Compound & Space group & Method & Result \\
\hline
NbPd3Te3 & P21/m & r²SCAN+rVV10 & ΔE$_{f}$ -0.39 eV/atom \\
Hf2SiAs3 & P-4m2 & r²SCAN & computed energy band gap 0.00 eV \\
triclinic CsTe$_{3}$I & P$\bar{1}$, triclinic & r²SCAN & volume 48.4 Å3/atom \\
trigonal AgBi$_{3}$ & P$\bar{3}$m1, trigonal & r²SCAN+rVV10 & ΔE$_{f}$ 0.02 eV/atom \\